## I41/amd Sn(110) on Im-3m Fe(100), fit 2
r2SCAN+rVV10 results
W_sep: 2.23 J m-2
shortest interatomic distance across the interface: 2.61 Å
contact potential difference: 0.752 eV

## Rh(111)–SrO-terminated cubic perovskite-type SrTiO₃(001) interface
r2SCAN+rVV10 results
remark: this method failed a lab check: a work of adhesion's change between two substrates
W_sep: 1.03 J m-2
work of adhesion (capped at twice the metal surface energy): 1.03 J m-2
angle of contact: 128 degrees

## F-43m TiPtSn(100) on P4/nmm BiOF(001)
r2SCAN+rVV10 results
W_sep: 0.904 J m-2
shortest interatomic distance across the interface: 1.99 Å
interface dipole potential: 0.514 eV

## Pb(111) (Fm3̄m) on GaPO₄(0001) (P3₁21), fit 3
r2SCAN+rVV10 results
remark: this method failed a lab check: work of separation
W_sep: 1.06 J m-2